First-principles data

crystal  theory  remark  result
BiHf/a-ZrO₂  r2SCAN with HSE06 band edges  a learned potential made the glass; doubtful  hole barrier height 4.254 eV
crystalline CdPt/a-HfO₂  r2SCAN with HSE06 band edges  a learned potential made the glass; doubtful  hole barrier height 3.32 eV
FeCo(110)/Bi₂Se₃(0001)  r2SCAN+rVV10 with HSE06 band edges  this method failed a lab check: a barrier's change between two metals on one substrate  hole barrier height 0.68 eV
Be/a-ZrO₂  r2SCAN with HSE06 band edges  a learned potential made the glass; doubtful  hole barrier height 4.203 eV
crystalline PtRu/a-HfO₂, interfacial oxygen 4.5 nm⁻²  r2SCAN with HSE06 band edges  a learned potential made the glass; doubtful  hole barrier height 2.295 eV
PdTi on amorphous HfO2  r2SCAN with HSE06 band edges  a learned potential made the glass; doubtful  hole barrier height 4.094 eV
Ta₃Cd/a-HfO₂  r2SCAN with HSE06 band edges  a learned potential made the glass; doubtful  hole barrier height 4.145 eV
amorphous Ti0.7Ga0.3O1.85 on 4H-SiC  r2SCAN with hybrid band edges  a learned potential made the glass  ΔEv (hole barrier) 2.087 eV